{"formula": "WCrMn4", "sg": "No. 216", "case": "Re_W defect, sublattice concentration 1/4", "xc": "PBEsol", "lattice constant a [Å]": 6.494, "mean distance from the doped site to its 16 nearest neighbours [Å]": 2.708, "change in volume per atom [%]": -0.512}
{"formula": "ordered MoS1.2Se0.8", "sg": "No. 8", "xc": "rVV10", "volume [Å³/atom]": 19.7}
{"formula": "HfSSe", "sg": "No. 12", "xc": "r²SCAN+D3(BJ)", "mean electron effective mass [m_e]": 0.56}
{"formula": "MgCdZn6S8", "sg": "P-42m", "xc": "r²SCANh", "computed widest gap near the Fermi level [eV]": 3.256, "computed gap between filled and empty levels [eV]": 3.256}
{"formula": "Pt2AgZn2", "case": "slab model of the (100) surface, about 7 Å thick, orientation given in the ordered crystal's axes, with nickel in place of the outermost platinum", "xc": "LDA", "work function [eV]": 4.59}
{"formula": "PtI2Br", "sg": "C2/c", "xc": "PET-OMat-S+D3(BJ) (machine-learned potential)", "volume [Å³/atom]": 30.7}
{"formula": "Zn5HgS6", "sg": "No. 1", "xc": "LDA", "formation energy [eV/atom]": -0.66}
{"formula": "Au3In2Sn", "sg": "No. 11", "xc": "PBEsol", "shortest distance between two atoms [Å]": 2.725}
{"formula": "Sr2Pt3AgAl4", "sg": "No. 115", "case": "neutral V_Sr defect, supercell of 30 atoms", "xc": "PBEsol", "density of states within about 0.4 eV of the Fermi level [states/eV per atom]": 0.518}
{"formula": "Cr2Si2O7", "sg": "C2/m", "xc": "r²SCAN+rVV10", "remark": "not the ground state", "largest spin moment on one atom [μB]": 2.590}
{"formula": "ScTaNi4Ga2", "sg": "No. 38", "xc": "PBEsol+DMFT", "computed band gap [eV]": 0.00}
{"formula": "SeS", "sg": "P212121", "case": "Cl substituting for Se (site 2 of 2), 1 in 16", "xc": "HSE06+D3(BJ)", "remark": "doubtful: it includes the strain energy of another functional's geometry", "substitution energy [eV]": 0.44}
{"formula": "V2GaC", "sg": "P63/mmc", "case": "S substituting for C, 1 in 8", "xc": "PBEsol", "density of states within about 0.4 eV of the Fermi level [states/eV per atom]": 0.611}
{"formula": "CdHgZnTe3", "sg": "P3m1", "case": "neutral Te vacancy (site 1 of 6), 36-atom cell", "xc": "HSE06", "mean outward shift of the defect site's first shell of neighbours [Å]": 0.092, "largest shift of a host atom [Å]": 1.858}
{"formula": "MgHgZn6S4Te4", "sg": "No. 6", "xc": "vdW-DF-cx", "remark": "doubtful: it includes the strain energy of another functional's geometry", "energy of mixing from MgZn3S2Te2 and HgZn3S2Te2 in the R3m structure [meV/atom]": -6.035}
{"formula": "Ca4Mg", "sg": "I4/m", "case": "(110) surface, 20.3 Å film", "xc": "r²SCAN", "density of states within about 0.2 eV of the Fermi level [states/eV per atom]": 1.194}
{"formula": "Mg5Y", "case": "slab model of the (101) surface, ~13 Å thick ({301} of the parent tetragonal lattice)", "xc": "LDA", "density of states within about 0.2 eV of the Fermi level [states/eV per atom]": 0.772}
{"formula": "L12 Pt3In", "sg": "No. 221", "case": "Ge_Pt defect, sublattice concentration 1/24", "xc": "HSE06", "remark": "doubtful", "substitution energy [eV]": -0.64}
{"formula": "Hg3S2Se", "sg": "No. 156", "case": "(11-20) facet, 8.4 Å slab", "xc": "HSE06", "remark": "doubtful: the cells may differ in a second way, such as a distortion that only some of them made, so their differences needn't come from the stated change", "electron affinity [eV]": 4.54}
{"formula": "MgLa2Ni3Sb4", "sg": "No. 115", "case": "neutral Mg_Sb defect (site 3 of 3), relative to the pure elements, supercell of 30 atoms", "xc": "r²SCAN+rVV10", "formation energy [eV]": 2.38}
{"formula": "YSc2Al", "sg": "No. 99", "case": "(1 1 0) facet, 11.7 Å slab", "xc": "BEEF-vdW", "density of states within about 0.2 eV of the Fermi level [states/eV per atom]": 1.440}
{"formula": "ScAgCuIn", "sg": "No. 216", "case": "(1 1 0) facet, 9.2 Å slab", "xc": "AM05", "work function [eV]": 3.77}
{"formula": "CSi3", "sg": "No. 59", "xc": "r²SCAN", "density of states within about 0.4 eV of the Fermi level [states/eV per atom]": 0.069}
{"formula": "FePt4", "sg": "No. 87", "xc": "MEAM (force field)", "remark": "without LO-TO splitting", "highest zone-center phonon frequency [cm-1]": 187}
{"formula": "NbMo2Pt", "sg": "No. 40", "xc": "PBEsol", "volume [Å³/atom]": 15.8}
{"formula": "BeHg4Te5", "sg": "Cm", "case": "(010) surface, 6.7 Å film", "xc": "HSEsol", "computed band gap [eV]": 1.58}
{"formula": "ScAs3S6", "sg": "P21/m", "case": "Cl substituting for S (site 2 of 6), 1 in 24", "xc": "BEEF-vdW", "computed widest gap near the Fermi level [eV]": 0.650, "computed gap between filled and empty levels [eV]": 0.000}
{"formula": "Ba3MoO6", "sg": "No. 12", "case": "(0 1 0) facet, 9.1 Å slab", "xc": "HSE06", "remark": "doubtful: the cells may differ in a second way, such as a distortion that only some of them made, so their differences needn't come from the stated change", "computed smallest direct gap [eV]": 3.079}
{"formula": "ordered Sn0.0625Ge0.1875Si0.75", "sg": "No. 8", "case": "neutral Si_i defect, relative to the pure elements, supercell of 48 atoms", "xc": "optB86b-vdW", "remark": "doubtful: it includes the strain energy of another functional's geometry", "formation energy [eV]": 2.54}
{"formula": "RbSr2BiO5", "sg": "Immm", "xc": "PBEsol", "lowest optical phonon at the zone centre (negative if imaginary) [cm⁻¹]": 56.15}
{"formula": "LaIr2B2C", "sg": "No. 139", "case": "(1 0 0) facet, 9.6 Å slab", "xc": "vdW-DF-cx", "work function [eV]": 3.93}
{"formula": "calcium selenide", "sg": "No. 194", "xc": "MACE-MPA-0 (machine-learned potential)", "volume [Å³/atom]": 26.9}